With r²SCAN, we obtain for AlGa2Mg4 (P-1) a gallium 4s occupation number per atom of 1.4, a Ga 4s-band center vs. E_F (occupied states) of -6.70 eV, a gallium 4p occupation number per atom of 3.1, a Ga 4p-band center vs. E_F (occupied states) of -3.17 eV, an aluminum 3p occupation number per atom of 3.1 and an Al 3p-band center vs. E_F (occupied states) of -3.24 eV.

Calculations on AlWVTi (F-43m) with r²SCAN yield a titanium 3d occupation number per atom of 2.9, a Ti 3d-band center vs. E_F (occupied states) of -2.04 eV, a vanadium 3d occupation number per atom of 3.9, a V 3d-band center vs. E_F (occupied states) of -1.85 eV, a tungsten 5d occupation number per atom of 5.1 and a W 5d-band center vs. E_F (occupied states) of -2.28 eV.

Calculations on AcGeIrO6 (P-31c) with r²SCAN yield a germanium 4p occupation number per atom of 0.9, a centre of gravity of the occupied Ge 4p states with respect to the top of the valence band of -5.73 eV, an iridium 5d occupation number per atom of 6.3, a centre of gravity of the occupied Ir 5d states with respect to the top of the valence band of -4.39 eV, an oxygen 2p occupation number per atom of 4.8 and a centre of gravity of the occupied O 2p states with respect to the top of the valence band of -3.89 eV.

With r²SCAN, we obtain for CrFe2SnC (C2/m) a tin 5p occupation number per atom of 3.1, a Sn 5p-band center vs. E_F (occupied states) of -3.93 eV, a carbon 2p occupation number per atom of 3.5 and a C 2p-band center vs. E_F (occupied states) of -4.89 eV.